First-principles data

| formula | symmetry | case | functional | remark | result | observed |
|---|---|---|---|---|---|---|
| half-Heusler LuPtBi | F-43m | neutral Bi_Pt defect, supercell size: 24 atoms | GGA-PBE | doubtful | mean density of states in a window of roughly ±0.4 eV centred on EF 0.381 states/eV per atom | - |
| InGa3Se4 | Cm | nanosheet, 2 layers thick | PBE+D3(BJ) | - | theoretical bandgap energy 1.26 eV | - |
| monoclinic zirconium(IV) oxide | - | F_O defect (3-fold site), 1-in-16 replacement | GGA-PBEsol | - | substitution energy E_sub 1.06 eV | - |
| Al2NP | R3m | (11-20) face, film thickness 3.4 Å | HSE | - | theoretical lowest direct band-gap energy E_dir 3.737 eV | - |
| W2Ag | Fmmm | (010) face, film thickness 4.4 Å | EAM (force field) | - | γ_surf 1.84 J m-2 | - |
| α-PtO2 | P-3m1 | sheet, 2 layers | vdW-DF-C09 | - | ionization potential (IP) 7.20 eV | - |
| zinc metatitanate (ZnTiO3) | Pna21 | - | MACE-MPA-0 (machine-learned potential) | - | V/N 10.4 A^3/atom | - |
| MgMnF4 | Cmmm | neutral Va_F defect (next to 1 Mg and 2 Mn), supercell size: 24 atoms | GGA-PBE | - | total magnetization of the cell 19 Bohr magnetons; highest spin magnetic moment among all atomic sites 4.583 Bohr magnetons | - |
| Sc3AlN4 | R-3m | S substituting for N (next to 6 Sc), 25% S | GGA-PBEsol | - | lattice constant a 3.180 Å; lattice parameter c 32.21 Å; average bond length at the dopant site (6 nearest neighbors) 2.543 Å; volumetric strain based on volume per atom 12.62 % | - |
| CrB-type tantalum monoboride | - | (001) face, film thickness 7.9 Å | GGA-PBE | - | electron work function 3.62 eV | TaB (Cmcm): work function = 2.89 eV |
| HfZrS3Se | P3m1 | neutral Se interstitial, 24-atom cell | PBE+D3(BJ) | - | greatest distance moved by any host atom 1.303 Å | - |
| NiAg | P-6m2 | (11-20) face, film thickness 6.7 Å | GGA-PBEsol | - | γ_surf 1.39 J m-2 | - |